First-principles data

At the GLLB-SC level, monoclinic Sn3GeSi2N8 (Pm) (+1.5% (100) biaxial strain) (remark: doubtful) shows a hole mass (harmonic mean over directions) of 2.127 m_e.

At the DFT-PBE level, tetragonal WZrO5 (I4mm) (remark: doubtful) shows a hole mass (harmonic mean over directions) of 1.574 m_e.

At the mBJ level, tetragonal Ca2K3Cl7 (I4/mmm) shows a hole mass (harmonic mean over directions) of 3.711 m_e.

According to DFT (r2SCAN), CaCl2-type CaBr2 (Pnnm) (+2.4% (100) biaxial strain) has a hole mass (harmonic mean over directions) of 0.924 m_e, an energy relative to the unstrained cell of 3.924 meV/atom and a mean in-plane stress, positive in tension of 0.821 GPa.

At the PBE+D3 level, rhombohedral AlGaO3 (R-3c) shows a hole mass (harmonic mean over directions) of 0.774 m_e.

At the revPBE level, rock-salt CaTe (Fm-3m) shows a hole mass (harmonic mean over directions) of 0.346 m_e.

At the DFT-PBEsol level, rhombohedral SnCu3CdSiO8 (R3m) (-1% (0001) biaxial strain) (remark: doubtful: the gap is so narrow that the bands may be inverted) shows a hole mass (harmonic mean over directions) of 1.855 m_e.

According to r2SCAN+SOC, SnSi7C8 (P3m1) (-2.4% biaxial strain in the (0001) plane) has a hole mass (harmonic mean over directions) of 0.695 m_e.